Simulation summary

Task: estimate the vdW-DF2 result for Zn<sub>4</sub>P<sub>2</sub>BrCl in I-4 (remark: doubtful: it includes the strain energy of another functional's geometry).
Answer: energy of formation -0.66 eV/atom

Task: estimate the MACE-MPA-0 (machine-learned potential) result for Mg2SnSe4 in Fd-3m.
Answer: energy of formation -0.83 eV/atom

Q: What does SCAN+rVV10 give for Cu<sub>4</sub>IrTa in F-43m?
A: The energy of formation is -0.16 eV/atom.

Q: What does DFT-r2SCAN give for AlRuMo in P-6m2?
A: The energy of formation is -0.16 eV/atom.

Q: What does SevenNet-0 (machine-learned potential) give for OsCdBr<sub>6</sub> in R-3?
A: The energy of formation is -0.46 eV/atom.

As measured, Ni3Sb (δ, Pmmn) has a formation enthalpy of -75.3 kJ/mol.
Task: estimate the rVV10 result for Ni3Sb in I4/mmm (remark: doubtful: it includes the strain energy of another functional's geometry).
Answer: energy of formation -0.02 eV/atom

Task: estimate the PET-OMat-S (machine-learned potential) result for Ba2LiAg3Al4 in P-4m2.
Answer: energy of formation -0.16 eV/atom

Q: What does DFT-HSE06 give for Y4PSb3 in Cmmm (remark: doubtful: it includes the strain energy of another functional's geometry)?
A: The energy of formation is -1.47 eV/atom.